We ran DFT-PBE on ordered Ge$_{1.5}$SnSi$_{0.5}$N$_4$ [R$\bar{3}$m] and found that its calculated band gap is 1.47 eV.

We ran DFT-PBE on a cadmium dopant on an aluminum site in TiNb$_4$AlC$_2$ [P$\bar{6}$m2] (1/4 substitution) (remark: doubtful: the cells may differ in a second way, such as a distortion that only some of them made, so their differences needn't come from the stated change) and found that its density of states within about 0.4 eV of the Fermi energy is 0.705 states/eV per atom.

When ordered AlSb$_{0.25}$As$_{0.75}$ [P$\bar{4}$3m] is calculated with DFT (LDA), the hole effective mass (harmonic mean over directions) is 0.210 mₑ, the Hill shear modulus is 39.58 GPa, the Young's modulus (Voigt–Reuss–Hill average) is 99.64 GPa, the ω$_{max}$(Γ) of the simulation cell is 393.2 cm^-1 and the E$_{mix}$ (ref. AlAs and AlSb, both F$\bar{4}$3m) is 27.32 meV per atom.

We ran DFT-PBEsol on a (100)-oriented surface of VS$_2$ [P4$_2$/mnm] (11.3-Å-thick slab) and found that its mean NN distance is 2.237 Å, its film thickness t from the outermost nuclear positions is 11.03 Å and its smallest interatomic separation is 2.189 Å.

We ran DFT-PBE on an iron dopant on a silicon site in YScSi$_2$O$_7$ [C2] (1/6 substitution) (remark: doubtful) and found that its ΔE$_{sub}$ is 5.95 eV.

We ran DFT-PBE on the (100) surface of SnSi [I-4m2] (10.7 Å film) and found that its vacuum work function is 4.29 eV.

We ran PET-MAD-S 1.6 (machine-learned potential) on a (001)-oriented surface of InCl [Cmcm] (11.2-Å-thick slab) and found that its γ$_{surf}$ is 0.17 J/m2.

When ordered Hg$_{0.2}$Zn$_{0.8}$Se$_{0.1}$S$_{0.5}$Te$_{0.4}$ [R3m] is calculated with Stillinger-Weber (force field), the incompressibility is 90 GPa.

We ran PET-OMat-S (machine-learned potential) on ordered Sn$_{0.5}$Ge$_{0.25}$Si$_{0.25}$ [R3m] (remark: without LO-TO splitting) and found that its highest phonon wavenumber at q = 0 (without LO–TO splitting) is 311 cm^-1.

We ran DFT-PBE on Pt$_{10}$TlInAsP [Pmm2] (remark: doubtful: it includes the strain energy of another functional's geometry) and found that its enthalpy of formation is -0.22 eV atom⁻¹.

When the (001) surface of Pt2Ge3 [Pnma] (9.3 Å film) is calculated with PET-OMat-S (machine-learned potential), the γ$_{surf}$ is 0.96 J/m2.

When YTiSi [P4/nmm] is calculated with PET-OMat-S (machine-learned potential), the enthalpy of formation is -0.68 eV atom⁻¹.